Computed values

Within r2SCAN+rVV10, orthorhombic cesium tetrabromocuprate(II) (#62) is found to have a band gap pressure coefficient of -107 meV/GPa, a calculated bandgap volume deformation potential α$_V$ of 1.60 eV, a calculated change in the smallest direct energy gap per unit volumetric strain of 1.64 eV, a normalized volume derivative of the magnetic moment, (V/M)(dM/dV) of 0.11 and a bulk modulus B of 14.9 GPa.

orthorhombic Ba$_4$OS$_3$ (#25) was studied in r2SCAN+rVV10, where its band gap pressure coefficient equals -52.0 meV/GPa, its calculated bandgap volume deformation potential α$_V$ equals 2.42 eV, its calculated change in the smallest direct energy gap per unit volumetric strain equals 2.42 eV and its bulk modulus B equals 46.5 GPa.

Within r2SCAN+rVV10, monoclinic C$_2$H$_8$NCl (#11) is found to have a band gap pressure coefficient of 199 meV/GPa, a calculated bandgap volume deformation potential α$_V$ of -2.95 eV, a calculated change in the smallest direct energy gap per unit volumetric strain of -2.91 eV and a bulk modulus B of 14.8 GPa.

orthorhombic K$_2$OsCOBr$_5$ (#62) was studied in r2SCAN+rVV10, where its band gap pressure coefficient equals -77.2 meV/GPa, its calculated bandgap volume deformation potential α$_V$ equals 1.30 eV, its calculated change in the smallest direct energy gap per unit volumetric strain equals 1.30 eV, its normalized volume derivative of the magnetic moment, (V/M)(dM/dV) equals 0.06 and its bulk modulus B equals 16.9 GPa.

CsBiF6 (R-3) was studied in r²SCAN, where its band gap pressure coefficient equals -31.1 meV/GPa, its calculated bandgap volume deformation potential α$_V$ equals 0.45 eV, its calculated change in the smallest direct energy gap per unit volumetric strain equals -0.98 eV and its bulk modulus B equals 14.4 GPa.

Within r2SCAN+U, orthorhombic lithium chromate(V) (#19) is found to have a band gap pressure coefficient of -1.4 meV/GPa, a calculated bandgap volume deformation potential α$_V$ of 0.09 eV, a calculated change in the smallest direct energy gap per unit volumetric strain of 0.27 eV, a normalized volume derivative of the magnetic moment, (V/M)(dM/dV) of 0.11 and a bulk modulus B of 65.4 GPa.

monoclinic CdSe$_2$O$_5$ (#15) was studied in r²SCAN, where its band gap pressure coefficient equals 70.3 meV/GPa, its calculated bandgap volume deformation potential α$_V$ equals -2.23 eV, its calculated change in the smallest direct energy gap per unit volumetric strain equals -0.95 eV and its bulk modulus B equals 31.7 GPa.

NaLi2PO4 (Pnma) was studied in r²SCAN, where its band gap pressure coefficient equals 92.2 meV/GPa, its calculated bandgap volume deformation potential α$_V$ equals -5.85 eV, its calculated change in the smallest direct energy gap per unit volumetric strain equals -5.85 eV and its bulk modulus B equals 63.4 GPa.